DFT results

According to DFT-r2SCAN, MgNi2P2 (I4/mmm, tetragonal) has a volume of 13.1 Å³/atom.

At the DFT-HSE06 level, Sr2BN2(N3) (P2/m, monoclinic) shows a calculated least direct gap of 1.79 eV.